Calculated properties

With DFT-LDA, we obtain for a neutral H vacancy (1-fold site) in H4 Pt1 Sr2 [I4/mmm] (35-atom cell) a M_tot per cell of 1 μB and a largest on-site spin moment of 0.384 μB.
Calculations on Hf substituting for Sc (site 2 of 2) in Sc2PbZrO6 [R3] (1 in 8) with r2SCAN+rVV10 (remark: doubtful: the moment doesn't fit the electron count, so bands are partly filled on this k-mesh) yield a M_tot per cell of 0.556 μB and a largest on-site spin moment of 0.028 μB.
Calculations on O-site H (site 3 of 3) in hexagonal perovskite Ba5Ta4O15 (1 in 15) with LAK yield a M_tot per cell of 1 μB and a largest on-site spin moment of 0.442 μB.
Calculations on S substituting for N (site 2 of 2) in orthorhombic BeSiN2 [Pna21] (1 in 32) with HLE16 yield a M_tot per cell of 0.997 μB and a largest on-site spin moment of 0.190 μB.
With MS-B86bl, we obtain for Cd substituting for Mn in CuMnTe2 [P-4m2] (25% Cd) (remark: doubtful: the smearing may have much effect on the result) a M_tot per cell of 11.23 μB.
With OFR2, we obtain for Ti substituting for W in scheelite-type BaWO4 [I41/a] (1 in 8) a M_tot per cell of 2.002 μB and a largest on-site spin moment of 0.396 μB.
With HSE, we obtain for Al-site Si (site 1 of 4) in Al7 As1 P6 [Imm2] (1 in 14) (remark: doubtful) a M_tot per cell of 0.000 μB and a largest on-site spin moment of 0.000 μB.
With TASK, we obtain for Bi-site Mo in rhombohedral Ba2BiTaO6 (1 in 4) a M_tot per cell of 3.008 μB and a largest on-site spin moment of 2.554 μB.
With r²SCAN, we obtain for Pb-site Cu in zero-dimensional perovskite tetracesium lead hexabromide (1 in 4) a M_tot per cell of 1 μB and a largest on-site spin moment of 0.509 μB.
With r²SCAN, we obtain for Pt-site Au (11-fold site) in Mn1 P1 Pt5 [P4/mmm] (1 in 20) (remark: doubtful) a M_tot per cell of 19.11 μB.
Calculations on C-site Al in cesium trifluoromethanolate (CsCOF3) [P2_1/c] (12.5% Al) with DFT-LDA yield a M_tot per cell of 1 μB and a largest on-site spin moment of 0.813 μB.
Calculations on P-site N in Li1 Mn1 O5 P1 [P-1] (1 in 4) with r²SCAN yield a M_tot per cell of 0.000 μB and a largest on-site spin moment of 2.417 μB.
With GGA-PBEsol, we obtain for Pt-site Au (site 1 of 4) in Ag1 Pt9 V2 [P4/mmm] (1 in 18) (remark: doubtful) a M_tot per cell of 1.641 μB.
With r²SCAN, we obtain for Cu substituting for Ga (site 2 of 2) in CaGa4O7 [C2/c] (1 in 8) a M_tot per cell of 2 μB and a largest on-site spin moment of 0.975 μB.
Calculations on the neutral Cu interstitial in Cr1 F6 La1 [Fm-3m] (32-atom cell) with BEEF-vdW yield a M_tot per cell of 13 μB and a largest on-site spin moment of 2.801 μB.
Calculations on Y-site Ca in Al1 In1 N3 Y1 [P2_1] (1 in 6) with TASK yield a M_tot per cell of 1 μB and a largest on-site spin moment of 0.324 μB.